Calculated properties

crystal & system & theory & remark & result \\
\hline
Si46N32C26H28 model of a-SiCN:H at 21 at% H & reaction Si-N + HF → Si-F + H-N of one molecule with one Si-N bond, single site selected for low E_TS, d(Si–N) = 1.77 Å, attacked Si bonded to 1 H + 3 N, leaving N to 3 Si, ∠Si–N–Si = 113° and 116° from this bond & PBE0-D3(BJ) on r2SCAN+rVV10 geometries & barely checked against measurements; the glass is a bond-switching model; this glass's gap and easiest reactions may be those of defects; probably about 0.2 eV too low, to judge by coupled cluster on molecules & saddle-point energy (isolated molecule + pristine glass taken as zero) -0.16 eV; E_act with respect to the molecule's most favorable state next to the bond 0.27 eV \\
amorphous SiO2 film surface with an areal OH density of 4.1/nm² & reaction O-H* + Ru(tmm)(CO)3 → O-Ru(CO)3(tmm·H)* (Ru(tmm)(CO)3 = tricarbonyl(trimethylenemethane)ruthenium) at a full inhibitor layer of CF3COOH (bound by CF3COOH + OH* → C2O2F3* + H2O; 3.4 per nm²), less one molecule per cell,, slab cell with a surface area of 1.45 nm² & ωB97M-V//r2SCAN+rVV10 & not checked against measurements; from a constrained structure, not a true saddle; one patch of a glass that a learned potential made; the slab has a lower form & E_TS relative to the separated reactants 0.73 eV; transition-state energy relative to the adsorbed state 1.40 eV; increase in TS energy caused by the inhibitor, relative to the uninhibited surface, each at its best site 0.60 eV \\
amorphous MgAl2O4 & reaction Al-O + H2O → Al-OH + H-O of one molecule with one Al-O bond, at one 1.83 Å bond picked for a low transition state, with the attacked Al bonded to 4 O, and the leaving O to 3 Al at angles of 112° and 131° to the bond & r2SCAN on r2SCAN+rVV10 geometries & barely checked against measurements; a learned potential made the glass; other bonds change too; probably about 0.2 eV too low, to judge by coupled cluster on molecules; the search is unsure in glasses with a metal; includes a lasting rearrangement of the glass & saddle-point energy (isolated molecule + pristine glass taken as zero) 0.15 eV \\
hydroxylated m-ZrO2(-111) with 4.5 bridging OH/nm² & reaction [C4H10O3P]H* + Ru(EtCp)2 → [C4H10O3P]Ru(EtCp)* + EtCpH (Ru(EtCp)2 = bis(ethylcyclopentadienyl)ruthenium) at a full inhibitor layer of butylphosphonic acid (bound by BuPO3H2 + OH* → PC4H10O3* + H2O; 4.5 per nm²), less one molecule per cell,, slab cell with a surface area of 1.33 nm² & optB88-vdW//r2SCAN+rVV10 & not checked against measurements; from a constrained structure, not a true saddle; the reference layer relaxed to a lower form & E_TS relative to the separated reactants 1.60 eV; transition-state energy relative to the adsorbed state 2.89 eV \\
Hf2Si2O5N2 with an amorphous structure & reaction Hf-O + H2O → Hf-OH + H-O of one molecule with one Hf-O bond, one representative 2.36 Å bond, attacked Hf coordinated by 6 O and 1 N, leaving O by 3 Hf at 91° and 124° to that bond & r2SCAN+rVV10 & barely checked against measurements; a learned potential made the glass; other bonds change too; probably about 0.2 eV too low, to judge by coupled cluster on molecules; the search is unsure in glasses with a metal & saddle-point energy (isolated molecule + pristine glass taken as zero) 0.90 eV; E_act with respect to the molecule's most favorable state next to the bond 1.25 eV \\
amorphous Si2N2O with surface coverages of 1.7 nm⁻² for NH2, 3.4 nm⁻² for OH and 3.4 nm⁻² for NH & reaction O-H* + Hf(NMe2)4 → O-Hf(NMe2)3* + HNMe2 (with further changes of bonds; Hf(NMe2)4 = tetrakis(dimethylamido)hafnium), slab cell with a surface area of 1.18 nm² & r2SCAN+rVV10 & this method missed its lab check on barriers; its edge-sharing tetrahedra may be unusually reactive; one patch of a glass that a learned potential made; the slab has a lower form & E_TS relative to the separated reactants -1.49 eV; maximum activation energy from any minimum along the reaction path 0.23 eV \\
GeS2 with an amorphous structure & reaction Ge-S + H2O → Ge-OH + H-S of one molecule with one Ge-S bond, for cleavage of one 2.15 Å bond selected for a low transition-state energy, where the attacked Ge has 3 S neighbors and the departing S has 2 Ge neighbors, with an Ge–S–Ge angle of 105° & r2SCAN on r2SCAN+rVV10 geometries & barely checked against measurements; a learned potential made the glass; probably about 0.2 eV too low, to judge by coupled cluster on molecules; the attacked bond doesn't fully break & saddle-point energy (isolated molecule + pristine glass taken as zero) -0.11 eV; E_act with respect to the molecule's most favorable state next to the bond 1.15 eV \\
bare Ru(0001) surface & reaction Ru(tmm)(CO)3 → Ru(tmm)(CO)2* + CO* (Ru(tmm)(CO)3 = tricarbonyl(trimethylenemethane)ruthenium) at a full inhibitor layer of bis(dimethylamino)dimethylsilane (bound by SiMe2(NMe2)2 → SiC6H17N2* + ½ H2; 1.9 per nm²), less one molecule per cell,, slab cell with a surface area of 1.57 nm² & r2SCAN+rVV10 & not checked against measurements; from a constrained structure, not a true saddle & E_TS relative to the separated reactants -3.30 eV; transition-state energy relative to the adsorbed state 0.08 eV; increase in TS energy caused by the inhibitor, relative to the uninhibited surface, each at its best site 0.64 eV \\
bare Cu(111) surface & reaction [C4H9S]* + HfCp(NMe2)3 → NMe2* + [C4H9S]Hf(C5H5)(NMe2)2 (HfCp(NMe2)3 = (cyclopentadienyl)tris(dimethylamido)hafnium) at a full inhibitor layer of butanethiol (bound by BuSH → C4H9S* + ½ H2; 6.1 per nm²), slab cell with a surface area of 1.48 nm² & r2SCAN+rVV10 & not checked against measurements; a structure isn't fully relaxed; a surface atom is drawn up, over an unknown barrier; an inhibitor lifts off the surface, over an unknown barrier; from a constrained structure, not a true saddle & E_TS relative to the separated reactants 3.29 eV; transition-state energy relative to the adsorbed state 3.77 eV \\
amorphous HfO2 film surface with an areal OH density of 6.7/nm² & reaction O-H* + MoOF4 → O-MoOF3* + HF, slab cell with a surface area of 1.19 nm² & rev-vdW-DF2//r2SCAN+rVV10 & r2SCAN+rVV10 missed its lab check on barriers; one patch of a glass that a learned potential made; the products lie above the transition state; the saddle covers only part of the step & E_TS relative to the separated reactants -1.23 eV \\
amorphous Si3N4, surface groups: 4.3 NH2/nm² + 4.3 NH/nm² & reaction [C5H7O2]* + HfCpCl3 → Cl* + [C5H7O2]Hf(C5H5)Cl2 (HfCpCl3 = trichloro(cyclopentadienyl)hafnium) at a full inhibitor layer of acetylacetone (enol) (bound by Hacac + NH2* → C5H7O2* + NH3; 3.4 per nm²), less one molecule per cell,, slab cell with a surface area of 1.16 nm² & HSE06-D3(BJ)//r2SCAN+rVV10 & not checked against measurements; its edge-sharing tetrahedra may be unusually reactive; one patch of a glass that a learned potential made; the slab has a lower form & E_TS relative to the separated reactants 1.34 eV; transition-state energy relative to the adsorbed state 2.32 eV; reaction energy from the separated reactants to the adsorbed products -1.10 eV; reaction energy from the separated reactants to the separated products -0.11 eV \\
bare W(110) surface & reaction C7H5O* + H2O → benzaldehyde + OH* at a full inhibitor layer of benzaldehyde (bound by benzaldehyde → C7H5O* + ½ H2; 2.0 per nm²), slab cell with a surface area of 1.48 nm² & r2SCAN+rVV10 & this method missed its lab check on layers' densities and losses & E_TS relative to the separated reactants -0.05 eV; reaction energy from the separated reactants to the adsorbed products -1.51 eV; reaction energy from the separated reactants to the separated products 3.34 eV; reaction energy between isolated reactants and isolated products, surface annealed 3.01 eV; gaseous product desorption energy 4.85 eV \\
Si52N56H16 model of Si-rich a-SiN:H with 13% hydrogen content & reaction Si-N + H2 → Si-H + H-N of one molecule with one Si-N bond, at one 1.79 Å bond picked for a low product, with the attacked Si bonded to 3 N and 1 Si, and the leaving N to 3 Si at angles of 111° and 128° to the bond & PBE0-D3(BJ) on r2SCAN+rVV10 geometries & barely checked against measurements; the glass is a bond-switching model; probably about 0.2 eV too low, to judge by coupled cluster on molecules & saddle-point energy (isolated molecule + pristine glass taken as zero) 1.73 eV; E_act with respect to the molecule's most favorable state next to the bond 1.66 eV \\
Si(111) with one H on each top Si atom & etch step (*Si)GeBr3 + Br(g) → *Si• + GeBr4(g) (Br• breaking the last Ge-Si back bond, from the Ge side), A = 1.15 nm² per surface cell & rev-vdW-DF2//r2SCAN+rVV10 & r2SCAN+rVV10 missed its lab check on barriers; a barrierless path may exist; semilocal DFT tends to lower or remove radicals' barriers; the saddle covers only a later part of the step; without the halogen atom's spin-orbit coupling & transition state energy with respect to the separated reactants -0.26 eV \\
amorphous Al2O3 with 7.2 OH per nm² & reaction O-H* + MoCl5 → O-MoCl4* + HCl at a full inhibitor layer of hexafluoroacetylacetone (enol) (bound by Hhfac + OH* → C5HO2F6* + H2O; 2.7 per nm²), less one molecule per cell,, 1.11 nm² cell & optB88-vdW//r2SCAN+rVV10 & not checked against measurements; one patch of a glass that a learned potential made; the slab has a lower form & E_TS relative to the separated reactants -0.32 eV; transition-state energy relative to the adsorbed state 0.65 eV; increase in TS energy caused by the inhibitor, relative to the uninhibited surface, each at its best site 0.91 eV; reaction energy from the separated reactants to the adsorbed products -0.37 eV; reaction energy from the separated reactants to the separated products -0.60 eV \\
OH-containing amorphous SiO2 (OH/Si molar ratio 1/6, cell composition Si36O75H6) & reaction Si-OH + H2 → Si-H + H2O of one molecule with one Si-OH bond, attack at Si with 4 O nearest neighbors, breaking a typical 1.62 Å bond to O, which has 1 H and 1 Si as neighbors and a bond angle of 124° & PBE0-D3(BJ) on r2SCAN+rVV10 geometries & barely checked against measurements; the glass is a bond-switching model; probably about 0.2 eV too low, to judge by coupled cluster on molecules & saddle-point energy (isolated molecule + pristine glass taken as zero) 2.24 eV; E_act with respect to the molecule's most favorable state next to the bond 2.24 eV \\